{"formula": "Sn6Zn7K4Sb10", "sg": "#161", "xc": "HSE06 hybrid DFT", "formation enthalpy [eV per atom]": -0.2}